Calculated properties

C1 N1 Na1 O1 [R3m, no. 160], under 8 GPa / DFT (LDA) (remark: without LO-TO splitting) / highest Γ-point phonon frequency: 2362 1/cm
O4 Pb2 Ti1 [I4/mmm, no. 139], under 3 GPa / DFT-HSE06 / a-axis lattice constant: 3.871 Å / cell parameter along the c axis: 12.78 Å / crystal density: 9.128 g/cm³ / ⟨dNN⟩: 2.111 Å / minimum first-shell distance around O: 1.935 Å / distance from oxygen to the furthest atom in its first coordination sphere: 1.976 Å
As1 La1 O3 [R3m, no. 160], same cell size and shape as LuAsO3 / HSE06+BSE (remark: doubtful) / lowest direct exciton binding energy: 0.547 eV / index of refraction at 589 nm (excitons included): 1.993
Ti2C [P-3m1], on the lattice of Zr2C / DFT-HSE06 / mean density of states in a window of roughly ±0.2 eV centred on EF: 0.625 states/eV per atom / avg. Fermi velocity vF: 3.046 10⁵ m/s
O12 W1 Y6 [R-3, no. 148], under 12 GPa / DFT-r2SCAN / calculated bandgap energy: 3.3 eV
fersmite (CaNb2O6) / DFT-r2SCAN (remark: doubtful) / average electron effective mass: 5.88 m₀
Sn2LaTaO6 [R-3] / DFT-PBEsol / average electron effective mass: 0.47 m₀
Fe4Pt3Pd2 [C2/m] / SevenNet-0 (machine-learned potential) / mean atomic volume: 14 Å³/atom
Ba1 Bi1 Hg1 Na1 [F-43m, no. 216], ε_biax = +0.5% in the (111) plane / vdW-DF-C09 (remark: doubtful) / hole effective mass (harmonic mean over directions): 0.211 m₀
Mn2 Sc1 Ti1 [P4/mmm, no. 123] / vdW-DF-cx / mean density of states in a window of roughly ±0.2 eV centred on EF: 1.087 states/eV per atom / avg. Fermi velocity vF: 2.931 10⁵ m/s / DOS spin polarization near EF: -72.57 % / max. atomic spin moment ms: 1.438 μB
TiFe2Cd [P4/mmm] / DFT-r2SCAN (remark: doubtful: it relaxed to a cell whose proportions differ from the given one's by over 8%) / mean atomic volume: 15 Å³/atom
Ge1 O6 Ta1 Y1 [P312, no. 149], ε_biax = -2% in the (0001) plane / DFT-r2SCAN / average electron effective mass: 0.74 m₀
Au2 Cu1 [Cmcm, no. 63], ε_biax = +1% in the (001) plane / WC / mean density of states in a window of roughly ±0.2 eV centred on EF: 0.277 states/eV per atom
H4 K1 Li3 Se4 [P2, no. 3] / DFT-r2SCAN / mean atomic volume: 21 Å³/atom
As1 B1 N4 Si1 [R3, no. 146] / N12 / mean atomic volume: 13 Å³/atom
Au3 Na1 Te4 Zr1 [Imm2, no. 44] / SevenNet-l3i5 (machine-learned potential) / formation energy per atom: -0.5 eV atom⁻¹